Computed values

Calculations on DySCl [P2₁/c] (at a temperature of 300 K) with r2SCAN yield a lattice component of thermal conductivity (κl) of 2.7 W/mK, a lattice contribution to thermal conductivity in the isotopically pure limit of 2.7 W/mK, a phonon thermal conductivity κph in grains of size 100 nm of 2.1 W/mK, a lattice thermal diffusivity (D_lat) of 1.7 mm²/s, an isochoric heat capacity per unit volume of 1.58 MJ/(m³ K) and a heat-capacity-weighted anharmonic linewidth (% of frequency) of 2.3.